Calculated properties

[an independent-particle absorption spectrum (r2SCAN, shifted to HSE06's gap)] Ca3Ge3Te2S4 [P-3m1] (remark: by direct transitions alone, 0.04 eV above the indirect gap): photon energy at which absorption reaches 1 per μm = 1.29 eV
[an independent-particle absorption spectrum (r2SCAN, shifted to HSE06's gap)] tetragonal zircon BiVO4 [I4_1/amd]: photon energy at which absorption reaches 1 per μm = 3.75 eV, electronic permittivity by independent particles = 5.23, long-wave birefringence by independent particles = 0.245, long-wave refractive index by independent particles = 2.29, birefringence at 589 nm, if that lies below the direct gap = 0.289, refractive index at 589 nm, if that lies below the direct gap = 2.38; vs observed: BiVO4 (phase not stated): refractive index 2.45 (single crystal, at 670 nm, mean refractive index)
[r2SCAN+rVV10 with independent particles and HSE06's gap, where absorption reaches 1 per μm] Mg2ZnBN3 [R3m]: photon energy at which absorption reaches 1 per μm = 2.15 eV
[r2SCAN with independent particles and HSE06's gap, where absorption reaches 1 per μm] YAgS2 [Pnma]: photon energy at which absorption reaches 1 per μm = 3.31 eV
[r2SCAN+rVV10 with independent particles and r2SCAN+rVV10's gap, where absorption reaches 1 per μm] Nb2SeSI2 [Imm2]: photon energy at which absorption reaches 1 per μm = 0.50 eV
[r2SCAN+rVV10 with independent particles and HSE06's gap, where absorption reaches 1 per μm] Sr3SnTe4 [Fmm2] (remark: by direct transitions alone, 0.04 eV above the indirect gap): photon energy at which absorption reaches 1 per μm = 1.68 eV
[r2SCAN+rVV10 with independent particles and HSE06's gap, where absorption reaches 1 per μm] In2TiOF4 [Pnma] (remark: by direct transitions alone, 0.21 eV above the indirect gap): photon energy at which absorption reaches 1 per μm = 2.62 eV
[r2SCAN+rVV10 with independent particles and HSE06's gap, where absorption reaches 1 per μm] Mo3Se2S4 [Cmcm] (remark: by direct transitions alone, 0.70 eV above the indirect gap): photon energy at which absorption reaches 1 per μm = 2.07 eV
[r2SCAN+rVV10 with independent particles and HSE06's gap, where absorption reaches 1 per μm] Sr3B2Se6 [R-3c] (remark: by direct transitions alone, 0.27 eV above the indirect gap): photon energy at which absorption reaches 1 per μm = 3.26 eV
[an independent-particle absorption spectrum (r2SCAN, shifted to HSE06's gap)] In3SnPSe3 [P3m1]: photon energy at which absorption reaches 1 per μm = 0.97 eV, electronic permittivity by independent particles = 8.92, theoretical height of the onset of absorption above the band gap = 0.09 eV
[r2SCAN with independent particles and HSE06's gap, where absorption reaches 1 per μm] Na3TlF6 [R3], gap: HSE06, wavelength: 589, thickness: 500 (remark: by direct transitions alone, 0.40 eV above the indirect gap): photon energy at which absorption reaches 1 per μm = 5.88 eV
[r2SCAN+rVV10 with independent particles and HSE06's gap, where absorption reaches 1 per μm] Na2O2 [P-62m] (remark: by direct transitions alone, 0.49 eV above the indirect gap): photon energy at which absorption reaches 1 per μm = 4.48 eV
[r2SCAN+D4 with independent particles and r2SCAN+D4's gap, where absorption reaches 1 per μm] WMoSe4 [Pmm2] (remark: by direct transitions alone, 0.19 eV above the indirect gap): photon energy at which absorption reaches 1 per μm = 1.54 eV
[r2SCAN+rVV10 with independent particles and HSE06's gap, where absorption reaches 1 per μm] Li4Mg2ON2 [P3m1]: photon energy at which absorption reaches 1 per μm = 2.34 eV
[r2SCAN+rVV10 with independent particles and G0W0's gap, where absorption reaches 1 per μm] KH4ClF4 [C2], gap: G0W0, wavelength: 157, thickness: 500: photon energy at which absorption reaches 1 per μm = 10.47 eV
[r2SCAN with independent particles and HSE06's gap, where absorption reaches 1 per μm] LiCa3NbN4 [I41/a] (remark: 0.31 eV above the gap): photon energy at which absorption reaches 1 per μm = 3.17 eV
[r2SCAN with independent particles and HSE06's gap, where absorption reaches 1 per μm] Rb2Te [P6_3/mmc] (remark: 0.45 eV above the gap): photon energy at which absorption reaches 1 per μm = 2.63 eV
[r2SCAN with independent particles and G0W0's gap, where absorption reaches 1 per μm] SnMoO3F2 [P1], gap: G0W0, wavelength: 589, thickness: 500 (remark: by direct transitions alone, 0.17 eV above the indirect gap): photon energy at which absorption reaches 1 per μm = 4.42 eV
[r2SCAN with independent particles and HSE06's gap, where absorption reaches 1 per μm] Zn(HCO2)(OH) [Cc], gap: HSE06, wavelength: 589, thickness: 500 (remark: by direct transitions alone, 0.14 eV above the indirect gap): photon energy at which absorption reaches 1 per μm = 6.63 eV
[r2SCAN with independent particles and r2SCAN's gap, where absorption reaches 1 per μm] BaZnSbH [P3m1] (remark: by direct transitions alone, 0.27 eV above the indirect gap): photon energy at which absorption reaches 1 per μm = 1.62 eV
[r2SCAN+rVV10 with independent particles and HSE06's gap, where absorption reaches 1 per μm] CaC2-type BaO2, gap: HSE06, wavelength: 589, thickness: 500 (remark: 1.53 eV above the gap): photon energy at which absorption reaches 1 per μm = 5.35 eV
[r2SCAN with independent particles and G0W0's gap, where absorption reaches 1 per μm] Zr2Se3S [R-3m], gap: G0W0, wavelength: 1550, thickness: 500: photon energy at which absorption reaches 1 per μm = 1.11 eV
[r2SCAN with independent particles and HSE06's gap, where absorption reaches 1 per μm] NbReO6 [I4mm], gap: HSE06, wavelength: 589, thickness: 500 (remark: 1.09 eV above the gap): photon energy at which absorption reaches 1 per μm = 2.55 eV
[r2SCAN+rVV10 with independent particles and HSE06's gap, where absorption reaches 1 per μm] SbO(AsO4) [P212121] (remark: 0.58 eV above the gap): photon energy at which absorption reaches 1 per μm = 4.67 eV
[r2SCAN+rVV10 with independent particles and HSE06's gap, where absorption reaches 1 per μm] As2Se3 [R-3m]: photon energy at which absorption reaches 1 per μm = 0.98 eV
[r2SCAN+rVV10 with independent particles and r2SCAN+rVV10's gap, where absorption reaches 1 per μm] RbCdAs [P6_3/mmc]: photon energy at which absorption reaches 1 per μm = 0.24 eV
[r2SCAN+D4 with independent particles and r2SCAN+D4's gap, where absorption reaches 1 per μm] ZnCl2 [Pna2_1]: photon energy at which absorption reaches 1 per μm = 4.73 eV
[r2SCAN+rVV10 with independent particles and HSE06's gap, where absorption reaches 1 per μm] Li4TiCuP3 [Imm2] (remark: by direct transitions alone, 0.43 eV above the indirect gap): photon energy at which absorption reaches 1 per μm = 1.98 eV
[an independent-particle absorption spectrum (r2SCAN, shifted to HSE06's gap)] Ba3CuZnSb3 [R3] (remark: by direct transitions alone, 0.49 eV above the indirect gap): photon energy at which absorption reaches 1 per μm = 1.21 eV
[r2SCAN+rVV10 with independent particles and r2SCAN+rVV10's gap, where absorption reaches 1 per μm] AsSI [Pna2_1]: photon energy at which absorption reaches 1 per μm = 2.12 eV
[r2SCAN+rVV10 with independent particles and HSE06's gap, where absorption reaches 1 per μm] MgAl2S4 [R-3m] (remark: by direct transitions alone, 1.23 eV above the indirect gap): photon energy at which absorption reaches 1 per μm = 4.21 eV
[r2SCAN+rVV10 with independent particles and HSE06's gap, where absorption reaches 1 per μm] K2CuAs [Cmcm] (remark: by direct transitions alone, 0.40 eV above the indirect gap): photon energy at which absorption reaches 1 per μm = 2.28 eV